Calculated properties

Crystal; Space group; System; Method; Remark; Result; observed
NiAu5Cu6; Cmmm; neutral Au-site vacancy (site 3 of 3), supercell size: 36 atoms; HISS; -; density of electronic states g(E) within roughly 0.4 eV on either side of the Fermi level 0.210 states/eV per atom; -
Sc6Ag5AuAl6; P3; -; PBEsol; -; "density of electronic states g(E) within roughly 0.4 eV on either side of the Fermi level 0.471 states/eV per atom; mixing enthalpy with respect to P-62c ScAuAl and P-62c ScAgAl -3.096 meV per atom"; -
Ag2PbMnCl6; R-3; neutral Cl interstitial, supercell size: 30 atoms; GAM; -; "net spin magnetic moment per cell 13.99 Bohr magnetons; maximum atom-resolved spin moment 4.541 Bohr magnetons"; -
RbSmC2O6; C2/c; -; r2SCAN; -; magnetization M 0.50 Bohr magnetons per atom; -
Ca2Cu3Ge; P63/mmc; (10-10) face, film thickness 4.6 Å; PBEsol; doubtful; density of electronic states g(E) within roughly 0.2 eV on either side of the Fermi level 0.444 states/eV per atom; -
Sc2IrAg; P4/mmm; In dopant on an Ir site, 1 out of 8; SevenNet-l3i5 (machine-learned potential); -; substitution energy E_sub 1.18 eV; -
ordered In0.375Ga0.625Se0.75S0.25; Pm; neutral In-on-Ga antisite (site 2 of 5), 32-atom supercell, elemental reference states; LDA; doubtful: it includes the strain energy of another functional's geometry; E_f 0.11 eV; -
zinc-blende ZnSe; F-43m; Ge substituting for Se, 1 in 16; PBEsol; doubtful: the moment doesn't fit the electron count, so bands are partly filled on this k-mesh; "calculated width of the largest electronic gap close to EF 0.666 eV; calculated energy gap between occupied and unoccupied states 0.000 eV"; undoped ZnSe (zincblende, F-43m): band gap = 2.67 eV
Ba2Au3SnSb4; C222; Sr dopant on a Ba site, 1 out of 6; HSE06; -; substitution energy E_sub 0.58 eV; -
CaCoAsO4F; C2/c; neutral Ca-on-Co antisite, 32-atom cell; PBEsol; -; "net spin magnetic moment per cell 9 Bohr magnetons; maximum atom-resolved spin moment 2.550 Bohr magnetons"; -
Mn2Fe10CoNi; Amm2; -; MEAM (force field); -; "Voigt–Reuss–Hill shear modulus 48.33 GPa; VRH-averaged elastic modulus E 132.5 GPa; maximum phonon frequency at Γ (simulation cell) 267.8 cm^-1; Poisson's ratio from the Hill-averaged bulk and shear moduli 0.371; speed of sound (longitudinal, polycrystalline) 5.461 km/s; transverse elastic wave velocity in the polycrystal 2.472 km/s"; -
MnZn2N3; Cmc21; (100) face, film thickness 9.4 Å; PBEsol; not the ground state; "density of electronic states g(E) within roughly 0.2 eV on either side of the Fermi level 0.296 states/eV per atom; spin polarisation in the vicinity of the Fermi level -26.01 %; maximum atom-resolved spin moment 1.356 Bohr magnetons"; -
zinc-blende ZnS; F-43m; Ti substituting for Zn, 1 in 16; r2SCAN; -; "unit-cell parameter a 5.409 angstrom; mean dopant-site bond length (CN = 4) 2.436 angstrom; atomic volume change ΔΩ/Ω0 1.332 %"; -
BaMg4Pd; Pmma; neutral Ba vacancy, 24-atom cell; optB88-vdW; -; density of electronic states g(E) within roughly 0.4 eV on either side of the Fermi level 0.584 states/eV per atom; -
Mg2Cd4S3Se3; P2/m; neutral F interstitial defect, 24-atom supercell, elemental reference states; PBEsol; -; E_f -1.67 eV; -
La2Pd6In; P-3m1; (10-11) face, film thickness 7.7 Å; r2SCAN; -; specific surface energy 1.09 J/m2; -